DFT results

* InAlP2:Ge (P-4m2, 12.5% of Al sites, [Ge] = 1.4×10²¹ cm⁻³), ordered alloy, periodic array of neutral dopants, at the undoped r2SCAN lattice, no spin-orbit coupling: LAK on r2SCAN geometries (remark: not checked against measurements) shift of the valence band maximum on doping, referenced to the host atomic cores -0.027 eV, unfolded spectral weight of the valence band maximum 99 %, Ge character at the top of the valence band 0.7 %, VB edge exchange splitting (minority spin minus majority spin) 0.033 eV, host-core-aligned shift of the conduction band minimum (CBM) with doping -0.043 eV, remaining spectral weight at the bottom of the conduction band 99 %
* wurtzite CdSe (P6₃mc) in which 2.78% of the Se sites hold Br, a dopant density of 4.9×10²⁰ cm⁻³, periodic array of neutral dopants, at the undoped r2SCAN+rVV10 lattice, no spin-orbit coupling: HSE06 on r2SCAN geometries (remark: not checked against measurements) shift of the valence band maximum on doping, referenced to the host atomic cores -0.037 eV, unfolded spectral weight of the valence band maximum 95 %, Br character at the top of the valence band 0.3 %, host-core-aligned shift of the conduction band minimum (CBM) with doping -0.093 eV, remaining spectral weight at the bottom of the conduction band 100 %, fraction of the conduction band edge state on bromine 0.8 %
* Cu-substituted CdTe (F-43m, 3.12% Cu occupancy on the Cd site, 4.5×10²⁰ cm⁻³), periodic array of neutral dopants, at the undoped r2SCAN+rVV10 lattice, no spin-orbit coupling: TASK on r2SCAN geometries (remark: not checked against measurements) shift of the valence band maximum on doping, referenced to the host atomic cores 0.147 eV, unfolded spectral weight of the valence band maximum 78 %, Cu character at the top of the valence band 16 %, VB edge exchange splitting (minority spin minus majority spin) 0.060 eV, host-core-aligned shift of the conduction band minimum (CBM) with doping 0.021 eV, remaining spectral weight at the bottom of the conduction band 100 %
* GaAlAs2 (P-4m2) with Si on 12.5% of the Ga sites (1.4×10²¹ cm⁻³), ordered alloy, periodic array of neutral dopants, at the undoped r2SCAN lattice, no spin-orbit coupling: DFT-r2SCAN (remark: not checked against measurements) shift of the valence band maximum on doping, referenced to the host atomic cores -0.095 eV, unfolded spectral weight of the valence band maximum 97 %, Si character at the top of the valence band 0.7 %, host-core-aligned shift of the conduction band minimum (CBM) with doping -0.192 eV, remaining spectral weight at the bottom of the conduction band 96 %, fraction of the conduction band edge state on silicon 7.6 %